r2SCAN+rVV10 gives the reaction O-H* + Hf(NMe2)4 → O-Hf(NMe2)3* + HNMe2 (Hf(NMe2)4 = tetrakis(dimethylamido)hafnium) at a full inhibitor layer of (dimethylamino)dimethyl(octyl)silane (bound by SiMe2(nOct)(NMe2) + H* → SiC10H23* + C2H7N; 2.8 per nm²) on a-SiO2 slab with 4.1 surface OH per nm² (in-plane cell area 1.45 nm²) (remark: an unconfirmed saddle; one patch of a glass that a learned potential made; the slab has a lower form) a Bader charge of the reacting O atom at the transition state of -1.59 e, a Bader charge of the reacting H atom at the transition state of 0.43 e, a Bader charge of the reacting Hf atom at the transition state of 2.45 e and a Bader charge of the reacting N atom at the transition state of -1.17 e.